Computed values

Calculations on Hf2Ti5N7 (C2/m) (C2/m configuration, 43% heteroatomic pairs) with LDA (VWN) (remark: doubtful: it includes the strain energy of another functional's geometry) yield a total energy minus that of the C2/m configuration in which 52% of pairs are unlike of -4.919 meV atom⁻¹.
Calculations on Ti7C2N5 (C2/m) (C2/m configuration, 48% heteroatomic pairs) with DFT (r2SCAN) (remark: doubtful: it includes the strain energy of another functional's geometry) yield a total energy minus that of the C2/m configuration in which 52% of pairs are unlike of 3.389 meV atom⁻¹.